{"compound": "Al16Hf3Sr3", "space_group": "C2/m", "system": "-3% biaxial strain in the (001) plane, other dimensions held", "method": "GGA-PBE", "remark": "doubtful", "energy relative to the unstrained cell [meV/atom]": 24.35}
{"compound": "hexagonal palladium silicide", "system": "-1.2% uniaxial strain along [1-100]", "method": "PET-MAD-S 1.6 (machine-learned potential)", "energy relative to the unstrained cell [meV/atom]": 0.618, "uniaxial stress, positive in tension [GPa]": -1.142}
{"compound": "cadmium silicon arsenide (CdSiAs2)", "space_group": "R3m", "system": "+1.2% biaxial strain in the (0001) plane", "method": "PET-MAD-S 1.6 (machine-learned potential)", "energy relative to the unstrained cell [meV/atom]": 2.626, "mean in-plane stress, positive in tension [GPa]": 1.344}
{"compound": "Co3Pd", "space_group": "R-3m", "system": "-1.5% biaxial strain in the (0001) plane", "method": "MEAM (force field)", "energy relative to the unstrained cell [meV/atom]": 6.606, "mean in-plane stress, positive in tension [GPa]": -6.024}
{"compound": "HgZnSeTe", "space_group": "R3m", "system": "-2% uniaxial strain along [0001]", "method": "PW91", "energy relative to the unstrained cell [meV/atom]": 2.353, "uniaxial stress, positive in tension [GPa]": -1.365}
{"compound": "Ni8GeSi7", "space_group": "Pm", "system": "-1% biaxial strain in the (100) plane", "method": "GFN1-xTB (tight binding)", "remark": "doubtful: it relaxed to a cell whose proportions differ from the given one's by over 8%", "energy relative to the unstrained cell [meV/atom]": 0.913, "mean in-plane stress, positive in tension [GPa]": -1.037}
{"compound": "Fe3Ru3La2Si4", "space_group": "P2/m", "system": "-1% uniaxial strain along [010]", "method": "GGA-PBE", "remark": "doubtful", "energy relative to the unstrained cell [meV/atom]": 0.594}
{"compound": "NaCl-type ytterbium monoselenide", "system": "+1% biaxial strain in the (001) plane", "method": "GGA-PBEsol", "remark": "4f levels left out", "energy relative to the unstrained cell [meV/atom]": 2.287, "mean in-plane stress, positive in tension [GPa]": 1.495}
{"compound": "Sn2ZnMgO6", "space_group": "R3", "system": "-1.5% biaxial strain in the (0001) plane", "method": "GGA-PBEsol", "energy relative to the unstrained cell [meV/atom]": 5.722, "mean in-plane stress, positive in tension [GPa]": -5.464}
{"compound": "YLuO3", "space_group": "P3m1", "system": "+3.6% biaxial strain in the (0001) plane, other dimensions held", "method": "revTPSS", "energy relative to the unstrained cell [meV/atom]": 38.49, "mean in-plane stress, positive in tension [GPa]": 12.44}
{"compound": "wurtzite boron nitride", "system": "-0.75% biaxial strain in the (0001) plane", "method": "GGA-PBE", "energy relative to the unstrained cell [meV/atom]": 2.233, "mean in-plane stress, positive in tension [GPa]": -8.094}
{"compound": "Ba2PCl", "space_group": "R-3m", "system": "+1.6% uniaxial strain along [11-20]", "method": "r2SCAN meta-GGA", "energy relative to the unstrained cell [meV/atom]": 1.167, "uniaxial stress, positive in tension [GPa]": 0.742}